orthorhombic Ga₂Rb₂P₂S₉ (space group Pmn2₁, orthorhombic) by r²SCAN+rVV10 and r²SCAN -> 11 component of the elastic stiffness tensor in Voigt notation 62.6 GPa, 12 component of the elastic stiffness tensor in Voigt notation 6.1 GPa, 13 component of the elastic stiffness tensor in Voigt notation 9.6 GPa, 22 component of the elastic stiffness tensor in Voigt notation 28.0 GPa, 23 component of the elastic stiffness tensor in Voigt notation 7.7 GPa, 33 component of the elastic stiffness tensor in Voigt notation 37.3 GPa
orthorhombic Al₂Te₅ (space group Cmc2₁, orthorhombic) by r²SCAN+rVV10 and r²SCAN -> 44 component of the elastic stiffness tensor in Voigt notation 9.1 GPa, 55 component of the elastic stiffness tensor in Voigt notation 6.7 GPa, 66 component of the elastic stiffness tensor in Voigt notation 17.1 GPa
tetragonal ordered Cd₀.₇₅Zn₀.₂₅Te (space group I-42m, tetragonal) by r²SCAN+rVV10 and r²SCAN -> 11 component of the elastic stiffness tensor in Voigt notation 57.9 GPa, 12 component of the elastic stiffness tensor in Voigt notation 38.7 GPa, 13 component of the elastic stiffness tensor in Voigt notation 38.7 GPa, 33 component of the elastic stiffness tensor in Voigt notation 57.5 GPa, 44 component of the elastic stiffness tensor in Voigt notation 22.0 GPa, 66 component of the elastic stiffness tensor in Voigt notation 22.2 GPa
orthorhombic Ag₂CaSiS₄ (space group I222, orthorhombic) by DFT-r2SCAN -> 44 component of the elastic stiffness tensor in Voigt notation 13.4 GPa, 55 component of the elastic stiffness tensor in Voigt notation 11.2 GPa, 66 component of the elastic stiffness tensor in Voigt notation 15.3 GPa
orthorhombic SnZnN₂ (space group Pna2₁, orthorhombic) by DFT-r2SCAN -> 11 component of the elastic stiffness tensor in Voigt notation 259 GPa, 12 component of the elastic stiffness tensor in Voigt notation 112 GPa, 13 component of the elastic stiffness tensor in Voigt notation 90.2 GPa, 22 component of the elastic stiffness tensor in Voigt notation 247 GPa, 23 component of the elastic stiffness tensor in Voigt notation 87.9 GPa, 33 component of the elastic stiffness tensor in Voigt notation 277 GPa
CrNbO4 (space group I41md) by r²SCAN+U and HSE06 -> 11 component of the elastic stiffness tensor in Voigt notation 465 GPa, 12 component of the elastic stiffness tensor in Voigt notation 25.8 GPa, 13 component of the elastic stiffness tensor in Voigt notation 154 GPa, 33 component of the elastic stiffness tensor in Voigt notation 432 GPa, 44 component of the elastic stiffness tensor in Voigt notation 111 GPa, 66 component of the elastic stiffness tensor in Voigt notation 42.9 GPa
tetragonal Al₂CS (space group P-4m2, tetragonal) by DFT-r2SCAN -> 11 component of the elastic stiffness tensor in Voigt notation 264 GPa, 12 component of the elastic stiffness tensor in Voigt notation 22.0 GPa, 13 component of the elastic stiffness tensor in Voigt notation 82.9 GPa, 33 component of the elastic stiffness tensor in Voigt notation 201 GPa, 44 component of the elastic stiffness tensor in Voigt notation 91.5 GPa, 66 component of the elastic stiffness tensor in Voigt notation 39.0 GPa
Ca4LaO(BO3)3 (space group Cm) by DFT-r2SCAN -> 44 component of the elastic stiffness tensor in Voigt notation 33.0 GPa, 55 component of the elastic stiffness tensor in Voigt notation 40.3 GPa, 66 component of the elastic stiffness tensor in Voigt notation 48.8 GPa, 15 component of the elastic stiffness tensor in Voigt notation -2.1 GPa, 25 component of the elastic stiffness tensor in Voigt notation 1.0 GPa, 35 component of the elastic stiffness tensor in Voigt notation 5.6 GPa
ZnAlBS4 (space group I-4) by DFT-r2SCAN -> 11 component of the elastic stiffness tensor in Voigt notation 104 GPa, 12 component of the elastic stiffness tensor in Voigt notation 36.4 GPa, 13 component of the elastic stiffness tensor in Voigt notation 60.4 GPa, 33 component of the elastic stiffness tensor in Voigt notation 98.2 GPa, 44 component of the elastic stiffness tensor in Voigt notation 54.8 GPa, 66 component of the elastic stiffness tensor in Voigt notation 40.5 GPa
Ca4Al6O12Te (space group I-43m) by DFT-r2SCAN -> 11 component of the elastic stiffness tensor in Voigt notation 122 GPa, 12 component of the elastic stiffness tensor in Voigt notation 80.0 GPa, 44 component of the elastic stiffness tensor in Voigt notation 39.6 GPa
ordered inverse spinel SnMg₂O₄ (space group P4₁22, tetragonal) by DFT-r2SCAN -> 11 component of the elastic stiffness tensor in Voigt notation 259 GPa, 12 component of the elastic stiffness tensor in Voigt notation 68.5 GPa, 13 component of the elastic stiffness tensor in Voigt notation 113 GPa, 33 component of the elastic stiffness tensor in Voigt notation 216 GPa, 44 component of the elastic stiffness tensor in Voigt notation 96.9 GPa, 66 component of the elastic stiffness tensor in Voigt notation 51.7 GPa
LiVP2O7 (space group P21) by r²SCAN+U and HSE06 -> 44 component of the elastic stiffness tensor in Voigt notation 64.6 GPa, 55 component of the elastic stiffness tensor in Voigt notation 40.0 GPa, 66 component of the elastic stiffness tensor in Voigt notation 67.4 GPa, 15 component of the elastic stiffness tensor in Voigt notation -24.5 GPa, 25 component of the elastic stiffness tensor in Voigt notation -23.3 GPa, 35 component of the elastic stiffness tensor in Voigt notation -22.5 GPa